Calculated properties

compound; space group; system; theory; remark; result
monoclinic Br2 Co1 I4 Zr1; No. 12; -; r2SCAN+U; -; formation energy -0.92 eV per atom
Ag4Mg2Ni3O8; P2/m; -; r2SCAN; the magnetic order is undecided; net magnetic moment 0.11 μB per atom
LaMg2Ni; Cmcm; -; r2SCAN; -; bulk modulus 53 GPa
cubic ammonium hydride; No. 216; -; r2SCAN; -; formation energy -0.09 eV per atom
EuMgGa; Pnma; -; PBE; -; formation energy -0.38 eV per atom
orthorhombic cesium strontium chloride; No. 62; -; r2SCAN+rVV10; -; "density 3.31 g/cm³; cohesive energy 4.02 eV/atom"
orthorhombic I2 O1 Ru1; No. 71; -; r2SCAN+rVV10; -; "largest atomic moment 0.67 μB; magnetisation 0.00 T; size of the spin polarisation at Fermi level 0.0 %; lead of parallel spins over the best other order -53 meV per magnetic atom"
hexagonal As1 Pt1 Y1; No. 194; no spin; r2SCAN; -; bulk modulus 122 GPa
cubic Tl1 Y2 Zn1; No. 225; -; r2SCAN; the magnetic order is undecided; net magnetic moment 0.08 μB per atom
orthorhombic C2 Hg1 I1 K1 N2; No. 63; -; r2SCAN+rVV10; -; "density 4.15 g/cm³; energy above competing phases 368 meV/atom; cohesive energy 4.15 eV/atom"
triclinic phosphorus trichloride; No. 2; -; r2SCAN+D4; -; formation energy -0.85 eV per atom
LiAlMo4O8; F-43m; -; r2SCAN+U; -; net magnetic moment 0.00 μB per atom
monoclinic Co1 Cu1 F6 Rb1; No. 15; element: Co; r2SCAN+U+V; -; "mean U by linear response in r2SCAN 4.84 eV; mean V to the ligands by linear response in r2SCAN 0.98 eV"
NiTh2N3; Immm; -; r2SCAN; -; formation energy -1.44 eV per atom
monoclinic B1 Ca2 N5; No. 12; -; r2SCAN+rVV10; -; formation energy -0.88 eV per atom
YNi4Au; F-43m; -; r2SCAN; -; net magnetic moment 0.23 μB per atom
hexagonal Co3 Gd1 Si2; No. 191; -; r2SCAN; -; net magnetic moment 1.16 μB per atom
Co2F7; Cmcm; -; r2SCAN+U; the magnetic order is undecided; "largest atomic moment 3.27 μB; magnetisation 0.10 T"
triclinic Hg1 Lu1 Se3 Tl1; No. 2; -; HSE06; -; calculated band gap 1.93 eV
monoclinic Co2 Na3 O5; No. 5; -; r2SCAN+U; -; "density 4.51 g/cm³; energy above competing phases 47 meV/atom"
cubic Cs2 Ir1 O6 Rb1; No. 225; -; PBEsol; -; formation energy -1.09 eV per atom
monoclinic strontium hydroxyfluoride; No. 8; -; r2SCAN; -; electronic permittivity by r2SCAN 2.56
tetragonal Na1 Rb1 Te4 Tl2; No. 97; -; r2SCAN+rVV10; -; "density 6.28 g/cm³; energy above competing phases 48 meV/atom; cohesive energy 2.66 eV/atom"
orthorhombic As3 Ce1 Ni5; No. 63; -; r2SCAN; -; "density 8.32 g/cm³; states at Fermi level 0.81 per eV per atom"
Li2MnAuF8; P-1; -; r2SCAN+U+rVV10; the magnetic order is undecided; net magnetic moment 0.00 μB per atom
monoclinic Al1 Cr1 Li2 O4; No. 10; -; r2SCAN+U; -; volume 8.4 Å³ per atom
NaSrAlP2; P21/c; -; PBE; -; formation energy -0.82 eV per atom
orthorhombic Mn5 N1 Na5 P4; No. 59; -; r2SCAN; -; "density 3.27 g/cm³; energy above competing phases 49 meV/atom; cohesive energy 3.27 eV/atom"
rhombohedral K4 Sb2 Zn1; No. 166; -; HSE06; -; calculated band gap 1.55 eV
BeInAlTe4; I-4; -; HSEsol; -; "calculated least direct gap 1.90 eV; density 5.31 g/cm³"
FeSc2CrN4; C2; -; HSE06; -; calculated band gap 1.57 eV
NaTaF6; R-3; -; r2SCAN; -; formation energy -3.47 eV per atom